Task: estimate the r²SCAN result for an O atom (bonded to 2 In, 1 Ga and 2 Zn; to 2 In, 1 Ga and 1 Zn without the defect; 2.43 Å from the defect) at an O vacancy (charge +2; the missing O was bonded to 1 In, 1 Ga and 2 Zn; nearest metals Zn at 2.1 Å, Zn at 2.2 Å, Ga at 2.2 Å, In at 2.3 Å and Ga at 2.9 Å) in InGaZnO4 quenched into the amorphous state at 3 K ps⁻¹ (remark: such values missed their lab check; a learned potential made the glass).
Answer: ¹⁷O QCC (C_Q) -1.95 MHz and EFG asymmetry parameter η 0.49

Task: estimate the r²SCAN result for an O atom (bonded to 4 Zn; 3.73 Å from the defect) at interstitial H (charge -1; as a hydroxyl; nearest metals Zn at 2.3 Å, Zn at 2.5 Å, Zn at 2.6 Å, In at 2.7 Å and Zn at 3.0 Å) in amorphous InZnO_x (In/Zn = 1/3) (remark: such values missed their lab check; a learned potential made the glass; it may ionize in a larger cell; metals trap two of the electrons, and in HSE06 such forms are almost never as stable as charge +1).
Answer: ¹⁷O QCC (C_Q) -1.71 MHz and EFG asymmetry parameter η 0.89

Q: What does HSE06 on r²SCAN geometries give for an O atom (bonded to 4 In; 3.24 Å from the defect) at an O vacancy (charge +2; the missing O was bonded to 2 In, 1 Ga and 1 Zn; nearest metals In at 2.1 Å, In at 2.3 Å, Ga at 2.4 Å, Zn at 2.9 Å and Ga at 3.3 Å) in non-crystalline In–Ga–Zn oxide with [In]:[Ga]:[Zn] = 3:1:2 (remark: such values missed their lab check; a learned potential made the glass; includes a lasting rearrangement of the glass)?
A: The ¹⁷O QCC (C_Q) is 1.73 MHz.

Q: What does LAK on r²SCAN geometries give for an O atom (bonded to 1 In and 2 Zn at 1.87 to 2.10 Å) in amorphous In-Ga-Zn oxide (In:Ga:Zn = 2:2:1) (defect-free, quenched sample 7) (remark: such values missed their lab check; a learned potential made the glass)?
A: The ¹⁷O QCC (C_Q) is 4.52 MHz.

Q: What does r²SCAN with semicore states give for an O atom (bonded to 3 Ga at 1.88 to 1.91 Å) in amorphous Ga2O3 (defect-free, quenched sample 2) (remark: such values missed their lab check; a learned potential made the glass)?
A: The ¹⁷O QCC (C_Q) is 4.93 MHz.

Task: estimate the LAK on r²SCAN geometries result for an O atom (bonded to 1 Ga and 2 Zn; 2.91 Å from the defect) at interstitial H (charge +1; as a hydroxyl; nearest metals Ga at 2.5 Å, Zn at 2.5 Å, Zn at 2.5 Å, Zn at 2.6 Å and Zn at 2.9 Å) in non-crystalline In–Ga–Zn oxide with [In]:[Ga]:[Zn] = 1:1:4 (remark: such values missed their lab check; a learned potential made the glass).
Answer: ¹⁷O QCC (C_Q) 4.33 MHz

Q: What does HSE06 on r²SCAN geometries give for an O atom (bonded to 1 In and 3 Zn; 3.08 Å from the defect) at an O vacancy (charge 0; the missing O was bonded to 4 In; nearest metals In at 1.5 Å, In at 2.1 Å, In at 2.2 Å, In at 2.6 Å and Zn at 3.7 Å) in non-crystalline In–Ga–Zn oxide with [In]:[Ga]:[Zn] = 5:1:6 (remark: such values missed their lab check; a learned potential made the glass)?
A: The ¹⁷O QCC (C_Q) is -2.36 MHz.

Task: estimate the LAK on r²SCAN geometries result for an O atom (bonded to 1 In and 2 Ga at 1.87 to 2.20 Å) in amorphous InGaO_x (In/Ga = 1/1) (quenched structure 4, no defects) (remark: such values missed their lab check; a learned potential made the glass).
Answer: ¹⁷O QCC (C_Q) 3.32 MHz

Task: estimate the r²SCAN result for an O atom (bonded to 2 Ga and 2 Zn; 3.05 Å from the defect) at interstitial H (charge -1; as a hydroxyl; nearest metals Ga at 2.2 Å, Ga at 2.4 Å, Zn at 2.4 Å, Zn at 2.6 Å and Zn at 2.7 Å) in amorphous GaZnO_x (Ga/Zn = 1/1) (remark: such values missed their lab check; a learned potential made the glass; metals trap two of the electrons, and in HSE06 such forms are almost never as stable as charge +1; includes a lasting rearrangement of the glass).
Answer: ¹⁷O QCC (C_Q) -3.44 MHz and EFG asymmetry parameter η 0.36

Task: estimate the r²SCAN result for an O atom (bonded to 2 In and 2 Zn; 3.37 Å from the defect) at interstitial H (charge -1; as H on metal; nearest metals In at 2.0 Å, In at 2.0 Å, Zn at 2.8 Å, In at 2.9 Å and In at 3.8 Å) in amorphous InZnO_x (In/Zn = 1/1) (remark: such values missed their lab check; a learned potential made the glass; usually not the lowest form at this charge).
Answer: ¹⁷O QCC (C_Q) -2.79 MHz and EFG asymmetry parameter η 0.81

Task: estimate the LAK on r²SCAN geometries result for an O atom (bonded to 1 Ga and 2 Zn; 2.78 Å from the defect) at interstitial H (charge -1; as H on metal; nearest metals Ga at 1.6 Å, Zn at 2.0 Å, Zn at 2.8 Å, Zn at 2.9 Å and Zn at 3.1 Å) in amorphous GaZnO_x (Ga/Zn = 1/5) (remark: such values missed their lab check; a learned potential made the glass; usually not the lowest form at this charge; includes a lasting rearrangement of the glass; the sign means little, as η is near 1).
Answer: ¹⁷O QCC (C_Q) -3.42 MHz

Task: estimate the LAK on r²SCAN geometries result for an O atom (bonded to 2 Ga and 2 Zn; 3.00 Å from the defect) at interstitial H (charge +1; as a hydroxyl; nearest metals In at 2.5 Å, Zn at 2.5 Å, Zn at 2.5 Å, Ga at 2.9 Å and In at 3.2 Å) in amorphous In-Ga-Zn oxide (In:Ga:Zn = 1:1:2) (remark: such values missed their lab check; a learned potential made the glass).
Answer: ¹⁷O QCC (C_Q) -2.09 MHz

Task: estimate the HSE06 on r²SCAN geometries result for an O atom (neighbours Ga at 1.84 Å (which has 4 O), Ga at 1.88 Å (3 O), In at 2.14 Å (5 O); 2.81 Å from the defect) at interstitial H (charge -1; as H on metal; nearest metals Ga at 1.5 Å, Ga at 2.8 Å, Ga at 3.1 Å, Ga at 3.3 Å and In at 3.4 Å) in amorphous InGaO_x (In/Ga = 1/5) (remark: such values missed their lab check; a learned potential made the glass; usually not the lowest form at this charge).
Answer: ¹⁷O QCC (C_Q) 5.44 MHz and EFG asymmetry parameter η 0.41

Task: estimate the HSE06 on r²SCAN geometries result for an O atom (neighbours Zn at 1.94 Å (which has 4 O), In at 2.04 Å (5 O), In at 2.11 Å (6 O); 2.64 Å from the defect) at interstitial H (charge -1; as H on metal; nearest metals Ga at 1.6 Å, Ga at 2.9 Å, Ga at 3.1 Å, In at 3.2 Å and In at 3.2 Å) in non-crystalline In–Ga–Zn oxide with [In]:[Ga]:[Zn] = 1:4:1 (remark: such values missed their lab check; a learned potential made the glass; usually not the lowest form at this charge; includes a lasting rearrangement of the glass).
Answer: ¹⁷O QCC (C_Q) 5.52 MHz and EFG asymmetry parameter η 0.23

Task: estimate the LAK on r²SCAN geometries result for an O atom (bonded to 4 Zn at 1.88 to 2.28 Å) in amorphous InZnO_x (In/Zn = 1/2) (quenched structure 1, no defects) (remark: such values missed their lab check; a learned potential made the glass).
Answer: ¹⁷O QCC (C_Q) 2.49 MHz

Q: What does LAK on r²SCAN geometries give for an O atom (bonded to 1 In, 1 Ga and 1 Zn at 1.84 to 2.14 Å) in non-crystalline In–Ga–Zn oxide with [In]:[Ga]:[Zn] = 1:2:1 (quenched structure 2, no defects) (remark: such values missed their lab check; a learned potential made the glass)?
A: The ¹⁷O QCC (C_Q) is 4.54 MHz.

Q: What does HSE06 on r²SCAN geometries give for an O atom (bonded to 1 Ga and 3 Zn at 1.85 to 2.08 Å) in non-crystalline In–Ga–Zn oxide with [In]:[Ga]:[Zn] = 2:1:2 (quenched structure 3, no defects) (remark: such values missed their lab check; a learned potential made the glass)?
A: The ¹⁷O QCC (C_Q) is -2.93 MHz.

Task: estimate the LAK on r²SCAN geometries result for an O atom (bonded to 2 Ga and 1 Zn; 2.77 Å from the defect) at an O vacancy (charge +2; the missing O was bonded to 3 Ga; nearest metals Ga at 2.3 Å, Ga at 2.3 Å, Ga at 2.6 Å, Ga at 2.8 Å and Ga at 3.5 Å) in amorphous GaZnO_x (Ga/Zn = 5/1) (remark: such values missed their lab check; a learned potential made the glass).
Answer: ¹⁷O QCC (C_Q) 4.88 MHz

Q: What does LAK on r²SCAN geometries give for an O atom (bonded to 2 In, 1 Ga and 1 Zn; 2.79 Å from the defect) at an O vacancy holding two H (charge +2; as one H on metal and a hydroxyl; the missing O was bonded to 4 In; nearest metals In at 2.1 Å, In at 2.3 Å, In at 2.6 Å, In at 2.6 Å and In at 3.3 Å) in non-crystalline In–Ga–Zn oxide with [In]:[Ga]:[Zn] = 4:2:3 (remark: such values missed their lab check; a learned potential made the glass; the sign means little, as η is near 1)?
A: The ¹⁷O QCC (C_Q) is -2.66 MHz.

Task: estimate the LAK on r²SCAN geometries result for an O atom (bonded to 4 In; 2.78 Å from the defect) at interstitial H (charge +1; as a hydroxyl; nearest metals Zn at 2.5 Å, In at 2.7 Å, In at 2.8 Å, In at 3.2 Å and In at 3.2 Å) in amorphous In-Ga-Zn oxide (In:Ga:Zn = 2:1:1) (remark: such values missed their lab check; a learned potential made the glass).
Answer: ¹⁷O QCC (C_Q) -2.10 MHz

Task: estimate the HSE06 on r²SCAN geometries result for an O atom (bonded to 3 In and 1 Zn; 2.57 Å from the defect) at an O vacancy holding one H (charge +1; as H on metal; the missing O was bonded to 3 In and 1 Zn; nearest metals Zn at 1.6 Å, In at 2.1 Å, In at 2.6 Å, Zn at 3.0 Å and In at 3.0 Å) in non-crystalline In–Ga–Zn oxide with [In]:[Ga]:[Zn] = 5:1:3 (remark: such values missed their lab check; a learned potential made the glass).
Answer: ¹⁷O QCC (C_Q) 2.54 MHz

Task: estimate the r²SCAN result for an O atom (bonded to 3 In and 1 Zn; 2.94 Å from the defect) at an O vacancy (charge 0; the missing O was bonded to 3 In; nearest metals In at 1.6 Å, In at 2.0 Å, In at 2.3 Å, In at 3.6 Å and In at 3.6 Å) in amorphous InZnO_x (In/Zn = 2/1) (remark: such values missed their lab check; a learned potential made the glass; it may ionize in a larger cell).
Answer: ¹⁷O QCC (C_Q) -2.69 MHz and EFG asymmetry parameter η 0.45

Task: estimate the HSE06 on r²SCAN geometries result for an O atom (bonded to 3 Ga at 1.90 to 1.91 Å) in amorphous In-Ga-Zn oxide (In:Ga:Zn = 2:3:1) (defect-free, quenched sample 1) (remark: such values missed their lab check; a learned potential made the glass).
Answer: ¹⁷O QCC (C_Q) 6.44 MHz

Q: What does HSE06 on r²SCAN geometries give for an O atom (bonded to 3 In and 1 Zn; 3.37 Å from the defect) at an O vacancy holding one H (charge +1; as H on metal; the missing O was bonded to 1 In and 3 Zn; nearest metals In at 2.0 Å, Zn at 2.1 Å, Zn at 2.2 Å, Zn at 2.7 Å and Zn at 3.2 Å) in non-crystalline In–Ga–Zn oxide with [In]:[Ga]:[Zn] = 3:1:1 (remark: such values missed their lab check; a learned potential made the glass)?
A: The ¹⁷O QCC (C_Q) is 2.62 MHz.